Calculated properties

Compound & Space group & Functional & Remark & Highest phonon wavenumber at q = 0 (without LO–TO splitting) [cm⁻¹] \\
\hline
Ba2 Br1 Cl1 O2 Zn1 & #107 & r2SCAN+D3(BJ)-ATM & without LO-TO splitting & 390 \\